Simulation summary

Crystal & Space group & System & Theory & Result \\
\hline
Sc3Al2N5 & C2/m & neutral Al-on-Sc antisite (site 1 of 2), 30-atom cell, from the pure elements & PBEsol & formation energy 1.63 eV \\
SnSiGe₂ & I4̄2d & (110) face, slab thickness 8.2 Å, H-passivated & PBEsol & ionisation energy 4.53 eV \\
Al₂PAs & R3m & tellurium dopant on an arsenic site, 1/7 substitution & MACE-MPA-0+D3(BJ) (machine-learned potential) & ΔE_sub 0.29 eV \\
CdZnS₂ & R3m & (112̄0) face, 7.9 Å thick & MACE-MPA-0 (machine-learned potential) & surface energy per unit area 0.31 J/m2 \\